DFT results

Compound	Symmetry	System	Functional	Remark	Result
gas-phase dissociative ionization e⁻ + Mn(MeCp)(CO) → Mn(MeCp) + CO⁺ + 2 e⁻	-	-	ωB97M-V//ωB97X-D3(BJ)	not checked against measurements	E_th (thermochemical, 0 K) 14.89 eV
a-InZnO (In:Zn = 1:3)	-	Zn atom (bonded to 4 O at 1.94 to 2.08 Å) (the lower in coupling of 2 such), defect-free, quenched sample 4	DFT (r2SCAN)	such values missed their lab check; a learned potential made the glass	QCC C_Q for Zn-67 19.8 MHz; EFG tensor asymmetry 0.45
Si2N2O	Cmc21	O on N's site next to a vacancy of N, charge +1, spin 1/2, about C1 symmetry, nucleus: Si with 1 O at 1.62 Å and 2 N at 1.71 to 1.73 Å, 3.31 Å from the atom with the most spin	r2SCAN on HSE06 geometries	this charge is never the stable one	atomic spin population (Voronoi partitioning) 0.156 electrons
bare Cu(111) slab	-	tricarbonyl(1,3-cyclohexadiene)ruthenium adsorbed, 0.88 nm² cell, gas at 10 Pa	transition-state theory on rev-vdW-DF2//r2SCAN+rVV10	this method missed its lab check on desorption; a lower, reacted state exists	log10 of the equilibrium fractional coverage of the molecular (non-dissociated) precursor state at 250 °C, ignoring its reactions -9.1
reaction of SiF3(OP(O)(OH)2) with H2O in water to yield H3PO4 and SiF3(OH)	-	undissociated molecules at 1 mol/L in pure water, no explicit solvent	DLPNO-CCSD(T)/CBS//B3LYP-D4 plus ωB97M-V/SMD solvation	checked against only a few measurements	reaction free energy at 25 °C -22.6 kJ mol⁻¹
reaction SbF2Br(g) → SbF2(g) + Br(g)	-	-	r2SCAN-D4//ωB97X-D3(BJ)	not checked against measurements	bond cleavage energy at 0 K 3.12 eV
Si DB with Si_2O backbonding near the interface of HfO2/SiO2/Si(001)	-	0.5 Å into the Si from interface 4, the lower (001) face of Si against SiO2, total charge 0, reaction: Si-F → bare Si + F in a nearby bond	DFT (r2SCAN)	one path at one site in one model; the bonds that change differ from those named; not checked against measurements	E_a,fwd 2.68 eV; activation energy of the reverse reaction 0.76 eV; energy of the final state relative to the initial state 1.92 eV
Si vacancy with added H near the interface of SiO2 on Si(001) (model 3)	-	3.4 Å into the Si from interface 1	DFT (r2SCAN)	one site in one model; includes a wider rearrangement of the stack; not checked against measurements	binding energy of H relative to a free H atom (positive if bound), charge state -1 before and after binding 3.13 eV; binding energy of H relative to a free H atom (positive if bound), charge state -2 before and after binding 2.95 eV; hydrogen binding energy referenced to the free atom for a Fermi level at the silicon conduction band edge (positive when bound) 3.13 eV
CH2C(C)C(C)CH2O* dissociation to CH2C(C)C(C)CHO* + H* at the (0001) surface of ruthenium	-	-	rev-vdW-DF2	this method missed its lab check	activation barrier relative to the adsorbed reactant 0.91 eV
gaseous SOF3	-	name: trifluorooxosulfur	ωB97X-D3(BJ)	-	S Hirshfeld charge 0.56 e; O Hirshfeld charge -0.25 e; Hirshfeld q_min(F) -0.12 e; most positive stockholder (Hirshfeld) charge of any F atom -0.06 e; Hirshfeld spin population ρ_spin(S) 0.43; Hirshfeld spin population ρ_spin(O) 0.10
aqueous conversion of [VO2(C3H4O4)(H2O)3]⁺ (distorted octahedral, singlet, ligand bound by 1 carboxyl O, protonated at carboxyl O ×2) to [VO(C3H4O4)(OH)2(H2O)]⁺ (octahedral, singlet, ligand bound by 2 carboxyl O, protonated at carboxyl O ×2)	-	balanced by liquid water; ligand, in any protonation state: malonate	LC-ωPBE-D3(BJ)/SMD//B3LYP-D4 with no outer waters	not checked against measurements	ΔG°(25 °C) 0.3 kJ mol⁻¹
HfO2 (Pca2₁) doped with Sn at 18.8% of the cation sublattice	-	stress-free, one quasi-random Hf26Sn6O64 cell	hybrid DFT (HSE06)	not checked against measurements	one third of the trace of the optical dielectric tensor 4.34
gaseous triethoxyarsine (As(OEt)3)	-	C atom (bonded to 3 H and C; one of 3 alike), isolated molecule	r2SCAN on r2SCAN+rVV10 geometries	-	ground-state Bader charge of C 0.05 e; Bader charge on core-ionised C, counting the hole's positive charge -1.15 e; range of initial-state C 1s core-level shifts among like atoms (max − min) 0.32 eV
otherwise H-covered Si(001)-2×1, with its top layer of Ge	-	band of the wag of H bonded to B and Ge (mixed with the rock of BH2 bonded to two Ge; twist of BH2 bonded to two Ge; one mode per cell) at the reacting site after the step B2H6(g) → BH3* + BH3(g) (at the two atoms of one dimer (bare Ge and bare Ge)), 2.4 nm² cell	rev-vdW-DF2	the product may have lower forms	ν̃_harm 383 cm-1
the gas-phase reaction Hf(MeCp)2Me(OMe) + NH3 → Hf(MeCp)Me(NH2)(OMe) + MeCpH	-	-	ωB97M(2)//PBE0-D3(BJ)	not checked against measurements; the barrier from the reactants' complex may be much higher	H_TS − ΣH(separated reactants) at 298 K, one step 145.2 kJ mol⁻¹
aqueous conversion of [Cu(C2H4NO2)(H2O)4]⁺ (octahedral, doublet, ligand bound by 1 amine N and 1 carboxyl O) to [Cu(C2H4NO2)(H2O)3]⁺ (square pyramidal, doublet, ligand bound by 1 amine N and 1 carboxyl O)	-	balanced by liquid water; ligand, in any protonation state: glycinate	PBE0-D3(BJ)/SMD//B3LYP-D4 with no outer waters	not checked against measurements	ΔG°(25 °C) -4.4 kJ mol⁻¹
an O vacancy near the interface of amorphous Al2O3 on amorphous InGaZn4O7	-	0.7 Å into the amorphous Al2O3 from interface 1, total charge +2, reaction: H in the O vacancy + H on a nearby anion → the vacancy + H2	r2SCAN + transition-state theory with a kT/h prefactor	one path at one site in one model; not checked against measurements	base-10 logarithm of the reverse rate constant (s⁻¹) including zero-point energy at 125 °C 3.9; base-10 logarithm of the reverse rate constant (s⁻¹) including zero-point energy at 400 °C 7.8
monoclinic HfO2	P21/c	As on Hf's site, net spin 0 μB at charge -3 and 1 μB at charge -4	HISS	one charge is never the lowest (negative U); the same atoms are lower as another defect; a lower electronic state was found; it has rearranged away from the named sites; from an extrapolated curve; such values missed their lab check	Franck–Condon shift d_FC in charge state -4, from the geometry of charge state -3 3.91 eV
gas-phase reaction MoO2Cl2 + C6H5OH → MoO2(OC6H5)Cl + HCl	-	second reactant: a molecular model of a phenolic hydroxyl; surface modeled: an oxidised carbon mask, or a resist	transition-state theory with Eckart tunneling on PBE0-D3(BJ)//ωB97X-D3(BJ)	not checked against measurements	base-10 logarithm of the limiting high-pressure rate constant k_∞ in cm³ molecule⁻¹ s⁻¹ at 100 °C -20.7; base-10 logarithm of the limiting high-pressure rate constant k_∞ in cm³ molecule⁻¹ s⁻¹ at 200 °C -19.6; base-10 logarithm of the limiting high-pressure rate constant k_∞ in cm³ molecule⁻¹ s⁻¹ at 300 °C -18.9; base-10 logarithm of the limiting high-pressure rate constant k_∞ in cm³ molecule⁻¹ s⁻¹ at 400 °C -18.3
the reaction Ni(Me-amd)2* + H* → Ni(Me-amd)* + HMe-amd* on Si-terminated NiSi2(111)	-	HMe-amd: N,N'-dimethylacetamidine, Me-amd: N,N'-dimethylacetamidinate	rev-vdW-DF2	this method missed its lab check; the saddle is only one stage's, and another may be higher; DFT didn't follow the whole path	E_a relative to separately adsorbed reactants 1.29 eV
benzotriazole adsorbed on fluorinated α-Al2O3(0001), with 15.3 bridging F per nm²	-	coverage 0.73 per nm², intact	rev-vdW-DF2//r2SCAN+rVV10	not checked against measurements	ΔE_ads (negative means binding) -0.46 eV
a 6-atom Pd cluster on monolayer h-BN	-	lowest form found, unreacted with the surface	r2SCAN+rVV10	this method missed its lab check	island binding energy per atom with respect to well-separated adatoms (> 0 if bound) 1.21 eV; detachment energy of one atom to an isolated adatom 1.60 eV; mean adsorption energy per atom relative to free atoms (positive = exothermic) 2.50 eV; fragmentation energy into adsorbed clusters of 4 and 2 atoms 2.52 eV; fragmentation energy into adsorbed clusters of 3 and 3 atoms 3.57 eV
a-GaZnO (Ga:Zn = 5:1)	-	O atom (bonded to 3 Ga; 3.44 Å from the defect) at interstitial H (charge -1; as H on metal; nearest metals Ga at 1.7 Å, Ga at 2.0 Å, Ga at 2.2 Å, Ga at 2.7 Å and Ga at 2.9 Å)	DFT (r2SCAN)	not checked against measurements; a learned potential made the glass; usually not the lowest form at this charge; without the cell's charged background, about 0.2 eV higher per unit of positive charge; with the core hole its sign may differ	O 1s BE shift (initial state only) vs. mean O BE of the defect-free film -0.81 eV; ΔE_B(O 1s, initial state) with respect to the same site in the defect-free cell -0.34 eV
pseudomorphic Al0.25Ga0.75N on GaN(0001)	-	Ga atom (bonded to 4 N at 1.95 to 1.96 Å; 6.2 Å into the GaN from the interface at the Ga face (0001) of GaN) in a stack	PBEsol ΔSCF on HSE06 geometries	atoms' shifts narrowly missed their lab check; one small model of the interface; the alloy is an ordered stand-in	Ga 2p XPS peak shift toward higher binding energy from the average position inside the GaN 0.00 eV; initial-state (IS) term of the Ga 2p core-level shift (CLS) with the mean line inside the GaN set to zero 0.00 eV; final-state contribution to the Ga 2p core-level shift relative to the mean line inside the GaN 0.00 eV